Calculated properties

4H-SiC (space group P63mc), interstitial Ru, net spin 1 μB at charge +1 and 0 μB at charge 0, in a metastable form at charge +1 | r²SCAN (remark: one charge is never the lowest (negative U); such values missed their lab check) | relaxation energy (charge +1, from the geometry of charge 0) 0.38 eV | Huang Rhys factor (charge +1, from the geometry of charge 0) 7.2 | effective phonon energy (charge +1, along the +1/0 configuration coordinate) 45 meV | relaxation energy (charge 0, from the geometry of charge +1) 0.43 eV | Huang Rhys factor (charge 0, from the geometry of charge +1) 7.7 | effective phonon energy (charge 0, along the +1/0 configuration coordinate) 50 meV
diamond cubic silicon (space group Fd-3m, cubic), (Al_Si–N_Si) defect complex, total spin moment of 0 μB in the 0 charge state and 1 μB in the -1 charge state | r²SCAN (remark: such values missed their lab check) | relaxation energy (charge 0, from the geometry of charge -1) 0.61 eV | Huang Rhys factor (charge 0, from the geometry of charge -1) 15 | effective phonon energy (charge 0, along the 0/-1 configuration coordinate) 41 meV | relaxation energy (charge -1, from the geometry of charge 0) 0.15 eV | Huang Rhys factor (charge -1, from the geometry of charge 0) 7.7 | effective phonon energy (charge -1, along the 0/-1 configuration coordinate) 19 meV
corundum (aluminum oxide), vanadium on the Al site, total spin moment of 0 μB in the +2 charge state and 1 μB in the +1 charge state | r²SCAN (remark: such values missed their lab check) | relaxation energy (charge +2, from the geometry of charge +1) 1.07 eV | Huang Rhys factor (charge +2, from the geometry of charge +1) 13 | effective phonon energy (charge +2, along the +2/+1 configuration coordinate) 70 meV | relaxation energy (charge +1, from the geometry of charge +2) 1.16 eV | Huang Rhys factor (charge +1, from the geometry of charge +2) 14 | effective phonon energy (charge +1, along the +2/+1 configuration coordinate) 71 meV
C-type yttria, point defect Hf_Y, on Y bonded to 6 O at 2.28 Å on average, magnetization 0 μB per cell at charge +1 and 1 μB per cell at charge 0, not the lowest-energy form at charge +1 | HISS (remark: from an extrapolated curve; such values missed their lab check) | relaxation energy (charge 0, from the geometry of charge +1) 1.38 eV | Huang Rhys factor (charge 0, from the geometry of charge +1) 36
quartz (silica) (space group P3₂21, trigonal), point defect Fᵢ, spin magnetic moments of 0 and 1 μB in charge states +1 and 0, respectively, metastable in charge state +1 | HSE06 (remark: the same atoms are lower as another defect; such values missed their lab check) | relaxation energy (charge 0, from the geometry of charge +1) 5.43 eV